{"formula": "CdH2", "sg": "Fm-3m", "case": "(111) surface, 8.8 Å film", "xc": "r2SCAN", "surface energy [J/m²]": 0.06}
{"formula": "hcp Li", "case": "(0001) slab, 10.2 Å film", "xc": "PBE", "surface energy [J/m²]": 0.52}